DFT results

Calculations on rhombohedral Cu3Mg2AsO6 (R-3c, #167) with HSE06 with spin-orbit coupling yield an electron density-of-states effective mass on the n side of 0.64 m_e and a calculated difference between the lowest direct and fundamental band gaps (E_dir − Eg) of 0.00 eV. Calculations on V4O5F7 (P1) with r2SCAN+U (remark: without scattering by spins) yield a r2SCAN+U phonon thermal conductivity in the a direction at 300 K from Boltzmann transport theory of 5.29 W/(m·K), a lattice thermal conductivity along the b axis at 300 K (BTE, r2SCAN+U) of 6.34 W/(m·K), a r²SCAN+U Boltzmann transport lattice thermal conductivity κ_lat along [001] at 300 K of 4.77 W/(m·K), a phonon thermal conductivity κph in the direction where it is highest, from the Boltzmann equation with r2SCAN+U at 300 K of 7.07 W/(m·K) and an average κL at 300 K without isotope scattering (r2SCAN+U, phonon BTE) of 5.63 W/(m·K). Calculations on the (001) face of tetragonal ThPt2 (I4/mmm, #139) with DFT (r2SCAN) yield a specific surface energy of 1.1 J m-2. With DFT (r2SCAN), we obtain for Heusler LiNi2Ge a phonon-limited resistivity along the most conductive direction at 300 K of 9.48 μΩ cm. Calculations on tetragonal Mg4Ag5In (P4/mmm, #123) with anisotropic Eliashberg theory in r2SCAN yield a superconducting transition temperature from anisotropic Eliashberg theory in r2SCAN, including any correction for spin-orbit coupling of 0.0 K. With DFT (r2SCAN), we obtain for the (001) face of monoclinic Zr8C4N3 (C2/m, #12) a specific surface energy of 1.7 J m-2. Calculations on MgZn2S3 (Imm2) (temperature: 300) with Boltzmann equation in r2SCAN+rVV10 yield a Tr(κL)/3 at 300 K from DFT (r2SCAN) and the Boltzmann transport equation of 17.92 W/(m·K), a vdW-corrected r2SCAN phonon thermal conductivity κph in the direction of poorest heat conduction at 300 K of 16.74 W/(m·K), a max-to-min anisotropy ratio of the phonon thermal conductivity at 300 K from r²SCAN BTE calculations of 1.17, an average phonon broadening relative to mode frequency at 300 K from the BTE with the r2SCAN functional of 1.38 % and an off-diagonal fraction κOD/κL at 300 K (BTE, r2SCAN) of 0.74 %. With Boltzmann equation in r2SCAN, we obtain for hexagonal AcN (actinium nitride) (P6_3mc, #186) an off-diagonal fraction κOD/κL at 300 K (BTE, r2SCAN) of 0.00 %, a max-to-min anisotropy ratio of the phonon thermal conductivity at 300 K from r²SCAN BTE calculations of 1.33, a lattice thermal conductivity along the least conductive direction at 300 K (r2SCAN) of 23.8 W/(m·K), an average phonon broadening relative to mode frequency at 300 K from the BTE with the r2SCAN functional of 0.70 % and a Tr(κL)/3 at 300 K from DFT (r2SCAN) and the Boltzmann transport equation of 26.40 W/(m·K).